Simulation summary

Al3Li (Pm-3m), one added atom of aluminum, Li-site kick-out, with the displaced Li kept in the cell by PBEsol + dilute-defect thermodynamics (remark: not checked against measurements; defects are too plentiful for the dilute model) => effective defect formation energy in the stoichiometric compound at low temperature 2.18 eV